Simulation summary

Task: estimate the DFT-r2SCAN result for Zr₂TiSnO₈ in P2, no. 3.
Answer: calculated minimum direct band gap with spin-orbit coupling 3.46 eV

Task: estimate the r2SCAN+rVV10 shifted to the HSE06 gap result for ZrBr₂Cl₂ in P2/c, no. 13.
Answer: refractive index extrapolated to infinite wavelength 1.99, ε∞ 3.94, refractive index at a wavelength of 589 nm 2.06, long-wavelength birefringence 0.174, birefringence at 589 nm 0.216 and Vd 17